formula, symmetry, case, method, remark, result
Hf4S4SeTe3, P3m1, "Nb substituting for Hf (next to 3 S and 3 Se), 1 in 12", r²SCAN+D3(BJ), -, lattice parameter a 3.727 Å; unit-cell parameter c 25.18 Å; average distance from the impurity site to the 6 nearest atoms 2.584 Å; relative variation of the volume per atom -1.465 %
MgSc₅Se₆, "C2/m, #12", "(010) surface plane, 11.5 Å slab", r2SCAN, -, density of electronic states g(E) within roughly 0.2 eV on either side of the Fermi level 0.565 states/eV per atom
elpasolite Rb₂NaCuF₆, -, -, r2SCAN, -, computed largest energy gap near the Fermi level 5.385 eV; computed E_LUMO − E_HOMO 1.912 eV
orthorhombic-I HfO₂, -, "(010) surface plane, 5.0 Å slab", HISS+SOC, -, ionization energy 8.89 eV
Cs₂GeSeTe, "P2₁/m, #11", "(010) surface plane, 6.6 Å slab", r2SCAN, doubtful: it includes the strain energy of another functional's geometry, γ_surf 0.15 J m-2
Zr₃CAs, "Cmcm, #63", "Si(As) defect, on 1 of 6 sublattice sites", r2SCAN, -, lattice parameter a 3.523 Å; lattice constant b 11.18 Å; unit-cell parameter c 8.777 Å; average distance from the impurity site to the 8 nearest atoms 2.821 Å; relative variation of the volume per atom -0.043 %
AgCu5, Amm2, "(010) surface, 3.9 Å film", PBEsol, -, density of electronic states g(E) within roughly 0.2 eV on either side of the Fermi level 0.298 states/eV per atom
Ta₄Nb₄Mo, "I4/mmm, #139", "(110) surface plane, 13.8 Å slab", HSE06, -, density of electronic states g(E) within roughly 0.2 eV on either side of the Fermi level 1.018 states/eV per atom
La₄Sc, -, "film, in (110) orientation,, thickness ≈ 8 Å, indexed as {100} in the underlying cubic cell, Lu substituted for the outermost La", r2SCAN, -, work function Φ 2.82 eV
V₈Cr, "I4/mmm, #139", "(100) surface plane, 13.3 Å slab", r2SCAN, -, computed E_gap 0.00 eV
KAuCdS₂, "P2/c, #13", -, PBEsol, without LO-TO splitting, highest phonon wavenumber at q = 0 (without LO–TO splitting) 341 cm-1
NbMo₃S₃Se₅, "Cm, #8", "Va(Mo) (q = 0) defect (next to 2 S and 4 Se), 24-atom supercell, referenced to the pure elements", rVV10, -, ΔE_f 4.59 eV